Computed values

- Heusler GaMnCo$_{2}$ (Fm$\bar{3}$m), platinum incorporated on the cobalt sublattice, 1 out of 16: TM (remark: doubtful: it includes the strain energy of another functional's geometry) energy of substitution -0.46 eV
- MgPb3S3Se (Cm): HISS calculated energy band gap 1.49 eV
- TiHf$_{3}$Te$_{8}$, selenium incorporated on the tellurium sublattice (next to 3 Hf) in a sheet, 1 out of 24: DFT (PBEsol) energy of substitution -0.79 eV
- Sn$_{3}$GeSi$_{2}$N$_{8}$ (R3m): optB88-vdW calculated widest gap in the density of states around E$_{F}$ 1.339 eV, calculated ε(lowest unoccupied) − ε(highest occupied) 1.339 eV
- CuCoRu$_{2}$(11$\bar{2}$0) surface (P$\bar{6}$m2), 7.8 Å thin film: DFT (PBEsol) magnetic moment per atom 0.46 μ_B/atom
- MnRhSb (F-43m), (110) surface, 6.4 Å film: r2SCAN meta-GGA magnetic moment per atom 1.47 μ_B/atom
- SnSi$_{4}$ (Cm): HISS calculated widest gap in the density of states around E$_{F}$ 0.753 eV, calculated ε(lowest unoccupied) − ε(highest occupied) 0.753 eV
- FeNi4Pt4 (I4/mmm): EAM (force field) elastic tensor component C$_{44}$ 81.58 GPa, maximum zone-centre phonon frequency ω$_{max}$ of the modelled cell 252.9 cm-1, Fe$_{5}$Pt$_{4}$–Ni$_{5}$Pt$_{4}$ mixing energy (I4/mmm endmembers as reference) 2.096 meV atom⁻¹, Hill-averaged Poisson ratio 0.375, polycrystalline longitudinal sound velocity 4.147 km/s, transverse wave speed c$_{T}$ in a polycrystalline solid 1.853 km/s